Calculated properties

[DFT-PBE] titanium vanadium oxide TiVO4 (space group I-4m2), (1 0 0) facet, 5.7 Å film: magnetization M = 0.1 μ_B/atom
[PET-MAD-S 1.6+D3(BJ) (machine-learned potential)] Ga3Te2S (space group C2/m): VRH shear modulus G = 15.14 GPa, Hill Young's modulus E_H = 37.31 GPa, maximum zone-centre phonon frequency ω_max of the modelled cell = 348.1 cm^-1, Hill-averaged Poisson ratio = 0.232
[DFT (LDA)] B2AsSb (space group R3m), (11-20) surface, 7.1 Å film (remark: doubtful: it includes the strain energy of another functional's geometry): surface energy = 1.5 J m⁻²
[PBE0@PBE] BiInI2Br4 (space group P1): computed direct band gap = 3.652 eV
[revPBE] ordered AlSb0.5As0.5 (space group P-4m2): computed bandgap = 0.8 eV
[RPBE] ordered Cs0.5Rb0.5H (11-20) surface (space group R-3m), 6.4 Å film (remark: doubtful: it includes the strain energy of another functional's geometry): surface energy = 0.2 J m⁻²
[PET-MAD-S 1.6 (machine-learned potential)] YAl2 intermetallic (space group Fd-3m), tin at the aluminum position, 1 in 16: substitution energy = 0.1 eV
[DFT (LDA)] scandium indium aluminum nitride ScInAlN3 (space group P3m1), neutral aluminum vacancy, 24-atom cell (remark: doubtful: the moment doesn't fit the electron count, so bands are partly filled on this k-mesh): cell spin magnetic moment = 1.149 μ_B, maximum atom-resolved spin moment = 0.211 μ_B
[DFT-PBE] rutile-type PdF2 (space group P42/mnm), (001) surface, 5.2 Å film: surface energy = 0.6 J m⁻²
[rev-vdW-DF2] GeSiO4 (space group Cmmm), (010) surface, 9.3 Å film: computed direct band gap = 1.870 eV
[DFT-PBEsol] Sn2SiGeO8 (space group Immm): bulk modulus K = 225 GPa
[LAK] indium nitride InN, film with its surfaces parallel to the (110) planes, about 11 Å thick: ionisation energy = 5.5 eV
[HSE06@PBE] Ga2AlP2As (11-20) surface (space group P3m1), 4.0 Å film: EA = 3.4 eV
[DFT (r2SCAN)] AlBNSb (11-20) surface (space group P3m1), 6.8 Å film: EA = 3.9 eV
[DFT-PBEsol] cinnabar-type HgTe, under +2.25% of biaxial strain in the (0001) plane: a = 4.613 Å, c = 9.955 Å
[HSE06@PBE] BN (space group P-6m2), sheet, 5 layers: ionisation energy = 6.6 eV
[PET-MAD-S 1.6 (machine-learned potential)] Nb4S4TeSe3, sheet: mixing enthalpy ΔH_mix with respect to NbSSe and NbSTe in the same 2D structure = 1.877 meV/atom
[DFT (LDA)] ordered MoS1.5Se0.5 (space group Pm), 2D sheet, 2 layers: harmonic mean of the directional hole effective masses = 1.122 m_0
[SevenNet-0 (machine-learned potential)] lead zirconium titanium oxide Pb2ZrTiO6 (space group Imm2): atomic volume = 14 Å³ per atom
[DFT-PBE] C40 CrSi2 (space group P6222), (0001) surface, 6.4 Å film (remark: doubtful): work function Φ = 4.3 eV; vs expt.: CrSi2 (P6222): work function 3.9 eV (approximate mid-value of reported values)
[DFT-PBE] Ga4AlP5 (space group Imm2), neutral Ga vacancy (site 2 of 2), 30-atom cell: mean radial shift ⟨Δr⟩ of the defect's first neighbours (negative if inward) = -0.106 Å, greatest distance moved by any host atom = 0.163 Å
[DFT-PBE] HfSnGe2O8 (space group C222): a = 5.499 Å, b-axis lattice constant = 10.01 Å, c = 5.500 Å
[DFT-PBE] tantalum titanium carbide Ta2TiC3 (space group P-3m1), (10-10) facet, 5.4 Å film: work function Φ = 4.4 eV
[DFT-PBEsol] Cu3Au-type LiAu3: ΔE_f = -0.4 eV per atom